Computed values

When Sn-substituted α-Ga₂O₃ (R-3c) ([Sn] = 1.3×10²¹ cm⁻³, 3.12% of Ga sites) (periodic neutral impurities, r2SCAN lattice of the undoped host, spin-orbit coupling neglected) is calculated with TASK on r²SCAN geometries (remark: the same calculation in HSE06 missed its lab check), the computed change in the band gap on doping (between the host-like band edges) is -0.111 eV.
We ran PBE0-D3(BJ)//ωB97X-D3(BJ) on gas-phase dissociative electron capture by PtF(2,4-pentanedionate) yielding 2,4-pentanedionate and neutral PtF (acac: acetylacetonato) (remark: not checked against measurements) and found that its thermochemical threshold energy at 0 K is 1.14 eV.
When vacancy-assisted La migration in CTa₂ (P3̄m1) (occupying the Ta lattice site, associated with a missing Ta atom) is calculated with PBEsol on r²SCAN geometries (remark: not checked against measurements), the solute-vacancy binding energy (positive if they attract) is 2.70 eV.
When the metal atom (of those within 4 Å) whose 1s level changes most at interstitial H (charge +1) in amorphous InGaZnO_x (In/Ga/Zn molar ratio 1/1/2) is calculated with r²SCAN ΔSCF (remark: not checked against measurements; a learned potential made the glass; without the cell's charged background, about 0.2 eV higher per unit of positive charge; some sites include a lasting rearrangement of the glass), the core-level Ga 2p binding-energy shift (relative to its element's mean in the defect-free film, mean over 11 sites where that is Ga) is 0.24 eV, the core-level Ga 2p binding-energy shift (relative to its element's mean in the defect-free film, lowest of 11 sites where that is Ga) is -0.22 eV, the core-level Ga 2p binding-energy shift (relative to its element's mean in the defect-free film, highest of 11 sites where that is Ga) is 0.54 eV, the core-level In 3d binding-energy shift (relative to its element's mean in the defect-free film, mean over 6 sites where that is In) is 0.13 eV, the core-level In 3d binding-energy shift (relative to its element's mean in the defect-free film, lowest of 6 sites where that is In) is -0.29 eV and the core-level In 3d binding-energy shift (relative to its element's mean in the defect-free film, highest of 6 sites where that is In) is 0.42 eV.
When the aqueous oxidation of the Ga-P bond of Ga(OH)2(H2O)-PH2 (a cluster model of GaP) by H2O2 (1 further explicit water, etchant at 1 mol/L, multistep oxidation) is calculated with r²SCAN-D4/SMD//B3LYP-D4 (remark: this method missed its lab check; the change with temperature is unreliable; B3LYP-D4 and ωB97M-V disagree, so the saddle may be misplaced; the metal has fewer neighbors than in many solids, so may react far more easily than its film; the metal may hold too few waters; ωB97M-V's barriers on metals are below measured ones), the log10 of the Eyring rate per bond in s⁻¹ (80 °C, 1 mol/L of etchant) is 3.8.
When CHF₃ adsorbed at a hydroxylated wurtzite ZnO(0001) surface bearing 5.6 OH in bridging sites per nm² (associative (non-dissociative) adsorption at 0.92 nm⁻²) is calculated with r²SCAN+rVV10 (remark: not checked against measurements; the slab has an unscreened polarization field; a bond of the surface opens), the adsorption energy (negative if bound) is -0.42 eV.
We ran HSE06 on r²SCAN geometries on an O atom (bonded to 2 Ga and 1 Zn at 1.86 to 2.03 Å) in amorphous In-Ga-Zn oxide (In:Ga:Zn = 1:4:1) (defect-free, quenched sample 6) (remark: such values missed their lab check; a learned potential made the glass; the sign means little, as η is near 1) and found that its quadrupole coupling C_Q of ¹⁷O is -5.56 MHz.
We ran DFT-PBEsol on Ge diffusion along the Σ5 (210)[001] symmetric tilt grain boundary in fcc Rh (remark: the same calculation in r2SCAN missed its lab check) and found that its migration barrier of the pair of substitutional Ge and a vacancy on Rh sites (along [001]) is 1.13 eV, its migration barrier of the pair of substitutional Ge and a vacancy on Rh sites (along [1-20]) is 1.68 eV and its migration barrier of the Ge interstitial or interstitialcy (along [001]) is 1.23 eV.
We ran LAK on r²SCAN geometries on an O atom (bonded to 3 Ga; 3.86 Å from the defect) at an O vacancy (charge +2; the missing O was bonded to 1 In and 2 Ga; nearest metals Ga at 2.4 Å, In at 2.5 Å, Ga at 2.5 Å, In at 3.1 Å and Ga at 3.6 Å) in amorphous indium gallium oxide with an atomic In:Ga ratio of 1:2 (remark: such values missed their lab check; a learned potential made the glass; includes a lasting rearrangement of the glass) and found that its quadrupole coupling C_Q of ¹⁷O is 5.41 MHz.
We ran DD-RSH-CAM on Sc at the Sb position (Sc_Sb) in rhombohedral Sb₂Te₃ (remark: this method missed its lab check) and found that its only stable charge is 0.00 e.
When the reaction Si-O + NH3 → Si-NH2 + H-O of one molecule with one Si-O bond in a-La₂Si₂O₇ (local environment of one typical 1.61 Å bond: 4 O around the attacked Si, 1 Si and 2 La around the leaving O, whose remaining bonds make 95° and 139° with that bond) is calculated with r²SCAN+rVV10 (remark: this method missed its lab check on reaction energies; a learned potential made the glass; other bonds change too; the search is unsure in glasses with a metal; the attacked bond doesn't fully break), the reaction energy (from the free gas and the empty glass, negative if favourable) is 0.80 eV.
We ran DFT-r2SCAN on Li interstitial at the P core of the perfect 60° dislocation in InP (F4̄3m) (Burgers vector 1/2⟨110⟩, line along ⟨110⟩, glide plane (111), core structure: glide set, with a 5/7 ring and a single period, one defect per 16.7 Å of line) (remark: this method missed its lab check in Si; includes the potential of a charged line, which depends on the cell) and found that its binding energy to the dislocation (positive if they attract, Fermi level 0.53 eV above the valence band) is 0.53 eV and its binding energy to the dislocation (positive if they attract, Fermi level 0.89 eV above the valence band) is 0.53 eV.